HSE06 hybrid DFT gives Ba3Bi4 [P213] a theoretical least direct gap of 0.97 eV.

r2SCAN meta-GGA predicts that YGeSbTe4 [P21/m] has a formation energy of -0.64 eV per atom.

HSE06 hybrid DFT gives BaMg₂P₂ [P-3m1, no. 164] a net magnetic moment of 0.00 μB per atom.

r²SCAN+rVV10 gives YMoB4 [Pbam] a bulk modulus of 224 GPa.